DFT results

[r2SCAN with semicore states] In-Zn-O in the amorphous phase (In:Zn at. ratio 1:3), In atom (bonded to 6 O at 2.12 to 2.40 Å), defect-free, quenched sample 1 (remark: such values missed their lab check, which had only other elements; a learned potential made the glass): ¹¹⁵In nuclear quadrupole coupling constant (C_Q) = -244 MHz
[ωB97M-V//r2SCAN+rVV10 with a CCSD(T) cluster correction] (0001) surface of β-Si3N4 covered by 6.0 NH2 and 6.0 NH per nm², reaction N-SiH2(NHtBu)* + NH3 → N-SiH2(NH2)* + tBuNH2 (co-reactant's ligand exchange; following N-H* + SiH2(NHtBu)2 → N-SiH2(NHtBu)* + tBuNH2; the grafted Si is bonded to one NH of the surface), 1.50 nm² cell (remark: not checked against measurements): E_ads of the unreacted molecule (negative = bound) = -0.35 eV, E_rxn (separated products vs. separated reactants) = 0.14 eV, energy of the adsorbed products relative to the separated reactants, before desorption = -0.43 eV, energy required to desorb the gaseous product = 0.56 eV
[ωB97M(2)//PBE0-D3(BJ)] the gas-phase reaction ScEt3 + H2O → ScEt2(OH) + C2H6 (remark: not checked against measurements; the reactants first form a complex; the barrier from the reactants' complex may be much higher): ΔH‡ (298 K), one step, relative to separated reactants = -77.0 kJ/mol
[ωB97M-V//ωB97X-D3(BJ)] gaseous AsHF, name: fluorohydridoarsenic (remark: not checked against measurements): vertical IP = 9.26 eV, adiabatic ionisation potential (AIP) = 9.18 eV, EA (vertical) = 1.08 eV, adiabatic electron affinity E_ea = 1.21 eV, VDE of the anion = 1.28 eV